DFT results

- hydroxylated α-Al2O3(0001) surface with 15.3 bridging OH groups per nm², band of the antisymmetric deformation of CH3 bonded to Si (mixed with the antisymmetric deformation of CH3 bonded to N; 4 modes per cell) at the reacting site before the step O-H* + O-SiMe2(NMe2)* → (O)2SiMe2* + HNMe2 (earlier: SiMe2(NMe2)2 binds at O-H and loses NMe2 as HNMe2), 1.4 nm² cell: r²SCAN+rVV10 relative contribution of the named vibration to the band 74 %
- (101)-oriented alpha-cristobalite SiO2 with 4.9 Q3 Si-OH surface sites per nm², band of the Hf-Cl stretch of Cl bonded to Hf (mixed with the skeletal bend at Ge bonded to four O; the lower in wavenumber of 2 such; one mode per cell) at the reacting site after the step Ge-O-H* + HfCl4 → Ge-O-HfCl3* + HCl (earlier: GeCl4 binds at O-H and loses Cl as HCl, then H2O replaces the grafted group's Cl with OH, releasing HCl (three times)), 1.6 nm² cell: r²SCAN+rVV10 (remark: the product may have lower forms; less sure, as it couples to atoms that were held) relative contribution of the named vibration to the band 50 %
- hydroxyl-terminated hexagonal La2O3(0001) with a surface OH density of 10.0 nm⁻², band of the bend of OH bonded to two La (mixed with the bend of OH bonded to three La; the 2nd highest in wavenumber of 3 such; one mode per cell) at the reacting site before the step O-H* + HfCl4 → O-HfCl3* + HCl, 1.2 nm² cell: r²SCAN+rVV10 (remark: one of several forms of this termination) relative contribution of the named vibration to the band 70 %
- clean (111) surface of iridium, band of the bend of CH bonded to two C and Ru (mixed with the C-C stretch of CH bonded to two C and Ru; the highest in wavenumber of 6 such; 2 modes per cell) at the reacting site after the step RuCp2 → Ru(C5H5)* + C5H5*, 1.0 nm² cell: r²SCAN+rVV10 (remark: the product may have lower forms) relative contribution of the named vibration to the band 61 %